Within r2SCAN, Os diffusion via vacancies in Al (Fm3̄m) (on Al's site, paired with a vacancy of Al) is found to have a local magnetic moment on Os in the most stable configuration of 0 μB, a relaxation volume in the lowest-energy state of -12.2 Å3 and a shortest Os-Al distance in the lowest-energy state of 2.65 Å.